[HSE06] Mn7(HPO4)4(PO4)2 in P-1: maximum absolute local magnetic moment on Mn (atomic-sphere integration) = 4.31 μ_B
[r²SCAN] Hf3Ti2Pt3 in No. 193: PDOS(EF) of hafnium 5d orbitals per eV per atom of Hf = 0.64, PDOS(EF) of titanium 3d orbitals per eV per atom of Ti = 0.79, PDOS(EF) of platinum 5d orbitals per eV per atom of Pt = 0.12
[r²SCAN] Mg6GaO8 in No. 225: Vzz at the Mg nucleus = 0.45 ×10²¹ V/m², Mg-site field-gradient asymmetry parameter = 0.22, magnitude of CQ(Mg) = 2.14 MHz, highest pure quadrupole resonance frequency of magnesium = 0.637 MHz, Vzz at the Ga nucleus = 0.00 ×10²¹ V/m²
[r²SCAN] Sr2Pd3Si5 in No. 72: reflectivity at 450 nm = 41 %, reflectivity at 550 nm = 49 %, reflectivity at 633 nm = 55 %, reflectivity at 650 nm = 56 %
[r²SCAN] KCoAu3(CN)6 in P312: electron effective mass m* = 3.50 m₀
[HSE06] K2MnGeBr6 in No. 148: calculated smallest direct band-gap energy Eg,dir = 3.24 eV
[r²SCAN] Ag2SnSb in No. 12, 119Sn Mössbauer spectrum: Sn isomer shift δ (vs. CaSnO3 or SnO2) = 2.69 mm/s, quadrupole splitting ΔEQ of Sn = 0.75 mm/s, Vzz at the Sn nucleus = -8.73 ×10²¹ V/m², Sn-site field-gradient asymmetry parameter = 0.49
[r²SCAN] La3Zr7Ir4 in No. 12: average partial charge on lanthanum by Bader partitioning = 1.20 e, average partial charge on zirconium by Bader partitioning = 1.00 e, average partial charge on iridium by Bader partitioning = -2.64 e
[r²SCAN] La4Ni3Ir in No. 25: Ir 5d orbital occupancy per atom = 8.0, mean energy of the filled iridium 5d states measured from the Fermi level = -2.49 eV
[r²SCAN] FeIr2Pt in No. 10: Fe–Ir nearest-neighbor distance = 2.70 Å, Ir–Pt nearest-neighbor distance = 2.70 Å
[r2SCAN+rVV10] Li2BaThBr8 in No. 10: electron mass parallel to the b-axis = 12 m₀, me* (6° from [101]) = 15 m₀
[HSE06] Mn2VI6 in C2/m: calculated smallest direct band-gap energy Eg,dir = 3.11 eV, calculated band-gap energy (incl. SOC) = 3.00 eV